Computed values

a free-standing (010) slab of polar orthorhombic (Pca21) Hf0.5Zr0.5O2 with 2 cation layers (polar along c, Hf and Zr ordered in alternate layers, after adsorption of 2 H2O on each face of the 27 Å² cell) was studied in r2SCAN+rVV10 (remark: not checked against measurements), where its relative change in interlayer spacing from the bulk value for cation layers 1 and 2 (layer 1 at the surface, mean of the two faces) equals -1.7 %.
an unsupported (101) slab of rutile GeO2 (space group P42/mnm) containing 6 cation layers (2×1 in-plane cell, uptake of 5 HF per face per 46 Å²) was studied in r2SCAN+rVV10 (remark: not checked against measurements; some molecules are loosely bound and turn easily; sensitive to the arrangement of H), where its expansion (+) or contraction (−) of the 1–2 cation layer spacing relative to bulk (numbering starts at the face with the higher vacuum level) equals 0.2 %, its expansion (+) or contraction (−) of the 2–3 cation layer spacing relative to bulk (numbering starts at the face with the higher vacuum level) equals 0.0 %, its expansion (+) or contraction (−) of the 3–4 cation layer spacing relative to bulk (numbering starts at the face with the higher vacuum level) equals 0.0 %, its expansion (+) or contraction (−) of the 4–5 cation layer spacing relative to bulk (numbering starts at the face with the higher vacuum level) equals 0.0 % and its expansion (+) or contraction (−) of the 5–6 cation layer spacing relative to bulk (numbering starts at the face with the higher vacuum level) equals 0.2 %.
a self-standing CeO2(100) film of 6 cationic layers derived from the bulk Fm-3m fluorite structure (29 Å² surface cell, 3 HF added to each of the top and bottom faces) was studied in r2SCAN+rVV10 (remark: not checked against measurements), where its relative change in interlayer spacing from the bulk value for cation layers 1 and 2 (layer 1 at the surface, mean of the two faces) equals 0.5 %, its relative change in interlayer spacing from the bulk value for cation layers 2 and 3 (layer 1 at the surface, mean of the two faces) equals 0.1 % and its relative change in interlayer spacing from the bulk value for cation layers 3 and 4 (layer 1 at the surface, mean of the two faces) equals 0.0 %.
Within r2SCAN+rVV10, a free-standing (011) slab of polar orthorhombic (Pca21) ZrO2 with 8 cation layers (polarization along c, HCl adsorbed on both sides, 3 per side per 38 Å² surface cell) (remark: not checked against measurements; it may have no barrier to the lower form; only metastable) is found to have a bulk-referenced out-of-plane strain between cation planes 1 and 2 (labeled from the face with positive bound polarization charge) of -3.7 %, a bulk-referenced out-of-plane strain between cation planes 2 and 3 (labeled from the face with positive bound polarization charge) of 1.7 %, a bulk-referenced out-of-plane strain between cation planes 3 and 4 (labeled from the face with positive bound polarization charge) of 1.7 %, a bulk-referenced out-of-plane strain between cation planes 4 and 5 (labeled from the face with positive bound polarization charge) of -0.7 %, a bulk-referenced out-of-plane strain between cation planes 5 and 6 (labeled from the face with positive bound polarization charge) of 3.0 % and a bulk-referenced out-of-plane strain between cation planes 6 and 7 (labeled from the face with positive bound polarization charge) of 2.4 %.